Computed values

## Cd2MgS3 [P3m1], (11-20) surface, 4.1 Å film
DFT (PBEsol) results
CBM depth below vacuum: 3.72 eV

## Mg$_{5}$Zn$_{2}$O$_{7}$ [C2/m], (100)-oriented surface, 9.4 Å film
r2SCAN meta-GGA results
CBM depth below vacuum: 2.17 eV